Simulation summary

With ωB97M-V//PBE0-D3(BJ), we obtain for the gas-phase reaction In(NEtMe)3 + HF → InF(NEtMe)2 + HNEtMe (remark: not checked against measurements) a ΔrH(298 K) of -70.0 kJ mol⁻¹, a Δ_rG (298 K, 1 bar) of -85 kJ mol⁻¹, a Δ_rG (500 K, 1 bar) of -95 kJ mol⁻¹ and a Δ_rG (700 K, 1 bar) of -105 kJ mol⁻¹.
Calculations on a peroxy linkage formed by self-trapped holes (charge state +2) in an amorphous oxide of In and Zn in the atomic ratio 1:5 (averaged over sites at the VBM, E_F = E_C, relative to the pristine film) with HSE06 (remark: a learned potential made the glass; not checked against measurements, and a related check on crystals missed) yield a formation energy at charge +2 of 2.80 eV.